1. Fm$\bar{3}$m PrH$_{2}$(111) on a P6$_{3}$/mcm Zr$_{5}$Al$_{3}$C(10$\bar{1}$0) substrate: r2SCAN+rVV10 work per unit area to separate the interface into two free surfaces 1.77 J m-2, shortest distance across the interface 1.87 Å, contact potential difference Φ(PrH$_{2}$) − Φ(Zr$_{5}$Al$_{3}$C) -1.68 eV